Calculated properties

| crystal | space group | method | remark | result |
|---|---|---|---|---|
| LiMgGaF6 | P42nm | r²SCAN | - | mean Bader charge on lithium atoms 0.92 e; mean Bader charge on magnesium atoms 1.80 e; mean Bader charge on gallium atoms 2.21 e; mean Bader charge on fluorine atoms -0.82 e |
| tetragonal AlAu4Mg5 | P4/mmm | r²SCAN | - | mean Bader charge on magnesium atoms 1.60 e; mean Bader charge on gold atoms -1.74 e; mean Bader charge on aluminum atoms -1.08 e |
| orthorhombic InZnZr | Amm2 | r²SCAN | - | mean Bader charge on zirconium atoms 1.11 e; mean Bader charge on zinc atoms -0.53 e; mean Bader charge on indium atoms -0.58 e |
| TlBa2NpO6 | C2/m | r²SCAN | - | mean Bader charge on thallium atoms 0.76 e; mean Bader charge on barium atoms 1.62 e; mean Bader charge on neptunium atoms 2.86 e; mean Bader charge on oxygen atoms -1.14 e |
| tetragonal Th4Si3S | I4/mmm | r²SCAN | - | mean Bader charge on thorium atoms 1.76 e; mean Bader charge on silicon atoms -1.84 e; mean Bader charge on sulfur atoms -1.50 e |
| triclinic Rb2U3O14Te2 | P-1 | r²SCAN | - | mean Bader charge on rubidium atoms 0.90 e; mean Bader charge on uranium atoms 3.05 e; mean Bader charge on tellurium atoms 2.39 e; mean Bader charge on oxygen atoms -1.12 e |
| YPd2GeSi | P4/nmm | r²SCAN | - | mean Bader charge on yttrium atoms 1.79 e; mean Bader charge on palladium atoms -1.01 e; mean Bader charge on germanium atoms -0.03 e; mean Bader charge on silicon atoms 0.24 e |
| orthorhombic TiRbCs2Br6 | Pmmn | r2SCAN+U+rVV10 | - | mean Bader charge on cesium atoms 0.87 e; mean Bader charge on rubidium atoms 0.83 e; mean Bader charge on titanium atoms 1.82 e; mean Bader charge on bromine atoms -0.73 e |
| orthorhombic AlCoFe14 | Cmmm | r²SCAN | - | mean Bader charge on iron atoms -0.07 e; mean Bader charge on cobalt atoms -0.29 e; mean Bader charge on aluminum atoms 1.33 e |
| CaLa2Ni6 | P6/mmm | r²SCAN | - | mean Bader charge on calcium atoms 1.37 e; mean Bader charge on lanthanum atoms 1.44 e; mean Bader charge on nickel atoms -0.71 e |
| HoTaO4 | P2/c | r²SCAN | - | mean Bader charge on holmium atoms 2.27 e; mean Bader charge on tantalum atoms 2.98 e; mean Bader charge on oxygen atoms -1.31 e |
| tetragonal Ni2YLaB2N2 | P4mm | r²SCAN | - | mean Bader charge on lanthanum atoms 1.72 e; mean Bader charge on yttrium atoms 1.91 e; mean Bader charge on nickel atoms -0.19 e; mean Bader charge on boron atoms 0.46 e; mean Bader charge on nitrogen atoms -2.09 e |
| TiMoB2 | Amm2 | r²SCAN | - | mean Bader charge on titanium atoms 1.46 e; mean Bader charge on molybdenum atoms 0.47 e; mean Bader charge on boron atoms -0.96 e |
| stannite-type ZnCu2SiTe4 | - | r2SCAN+rVV10 | - | mean Bader charge on copper atoms 0.19 e; mean Bader charge on zinc atoms 0.58 e; mean Bader charge on silicon atoms 0.79 e; mean Bader charge on tellurium atoms -0.44 e |
| orthorhombic Ba4CaCu2O9C | Amm2 | r2SCAN+U | Its Cu is formally divalent, but has no moment here. Opposed spins weren't tried, and may lie lower and have a far wider gap, so this state and its values may be false | mean Bader charge on barium atoms 1.57 e; mean Bader charge on calcium atoms 1.53 e; mean Bader charge on copper atoms 0.82 e; mean Bader charge on carbon atoms 2.31 e; mean Bader charge on oxygen atoms -1.30 e |
| orthorhombic SnAg3Ba4 | Pmm2 | r²SCAN | - | mean Bader charge on barium atoms 1.13 e; mean Bader charge on silver atoms -1.05 e; mean Bader charge on tin atoms -1.34 e |
| cubic Ir4Sr3Si4 | I-43m | r²SCAN | - | mean Bader charge on strontium atoms 1.37 e; mean Bader charge on iridium atoms -1.68 e; mean Bader charge on silicon atoms 0.65 e |
| tetragonal Ba4SiP4 | P42/nmc | r2SCAN+rVV10 | - | mean Bader charge on barium atoms 1.34 e; mean Bader charge on silicon atoms 1.60 e; mean Bader charge on phosphorus atoms -1.73 e |
| AgZn4Al5 | C2/m | r²SCAN | - | mean Bader charge on silver atoms -0.94 e; mean Bader charge on zinc atoms -0.39 e; mean Bader charge on aluminum atoms 0.50 e |
| tetragonal MnTa3 | P4/mmm | r²SCAN | - | mean Bader charge on tantalum atoms 0.23 e; mean Bader charge on manganese atoms -0.68 e |
| orthorhombic NiV12Si3 | Pmmm | r²SCAN | - | mean Bader charge on vanadium atoms 0.50 e; mean Bader charge on nickel atoms -1.48 e; mean Bader charge on silicon atoms -1.49 e |
| rhombohedral Ag4Rb3Br9 | R-3m | r2SCAN+rVV10 | - | mean Bader charge on rubidium atoms 0.87 e; mean Bader charge on silver atoms 0.59 e; mean Bader charge on bromine atoms -0.55 e |
| tetragonal Ga3InMg4 | P4/mmm | r²SCAN | - | mean Bader charge on magnesium atoms 1.53 e; mean Bader charge on indium atoms -1.53 e; mean Bader charge on gallium atoms -1.53 e |
| cubic SnHfF6 | Fm-3m | r²SCAN | - | mean Bader charge on hafnium atoms 2.92 e; mean Bader charge on tin atoms 1.75 e; mean Bader charge on fluorine atoms -0.78 e |